DFT results

r2SCAN+rVV10 predicts that the (110) surface plane of cubic TaMnCo$_{2}$ in Fm$\bar{3}$m, #225 (4.2 Å slab) has a work function of 4.65 eV.
PBEsol predicts that the (100) surface plane of tetragonal Ba$_{2}$Bi in I4/mmm, #139 (5.2 Å slab) has a work function of 2.04 eV.
HSE06 predicts that a (0001) thin film of MoPt$_{3}$Pd$_{3}$ (≈9-Å-thick layer with the outermost Pd substituted by Au, indices in the ordered crystal's lattice basis) has a work function of 5.22 eV.
r2SCAN gives the (110) surface of Cr4Al in I4/m (13.6 Å film) a work function of 3.95 eV.
r2SCAN+rVV10 predicts that the (101) surface plane of tetragonal CoNbGe$_{2}$ in P4/nmm, #129 (13.5 Å slab) has a work function of 4.86 eV.
PBEsol gives the (110) surface of La4CSe3 in P2/c (10.7 Å film) a work function of 2.57 eV.
PBEsol predicts that the (110) surface plane of tetragonal Ba$_{4}$SrAu$_{5}$ in P4/mmm, #123 (11.0 Å slab) has a work function of 2.42 eV.
LDA predicts that the (100) surface plane of tetragonal Sr$_{2}$MnO$_{3}$Cl in P4/nmm, #129 (3.9 Å slab) has a work function of 3.92 eV.